First-principles data

Mo (space group Im3̄m, no. 229), Hf solute–vacancy exchange jump into a neighboring Mo site, 2.73 Å hop along (0.5, 0.5, 0.5) in fractional coordinates by RPBE + a wind-force scattering model (remark: the same calculation in r2SCAN missed its lab check; its sign is often wrong in transition metals) → electron-wind parameter K = ρZ_wind for I ∥ jump vector, counted negative when the wind drives the atom along the electron flow 72 μΩ cm
CF on the bare NiAl(110) surface, coverage 1.08 × 10¹⁴ cm⁻², molecular state by RPBE (remark: at best metastable, as a reacted form is lower in r2SCAN+rVV10) → closest bonding distance of adsorbate C to surface Ni 1.93 angstrom
3C-SiC (space group F4̄3m, no. 216), tungsten replacing carbon, 1E20 defects/cm3 of charge +2, W relaxes away from the ideal site, no phonon scattering by carriers, single-mode RTA, 300 K by r2SCAN + T-matrix and Boltzmann transport (remark: this method missed its lab check on dopants that give free carriers; the defect's scattering is probably a little low; may not be converged in the phonon mesh) → vibrational frequency below which modes carry 50% of the phonon heat flux 1.9 THz, phonon mean free path at 50% cumulative thermal conductivity 1000 nm
Au (space group Fm-3m), Cu on Au's site next to a vacancy of Au, in the lowest form on its migration path by GGA-PBEsol (remark: a rival form or path lies close; this method missed its lab check) → relaxation volume -11.5 Å^3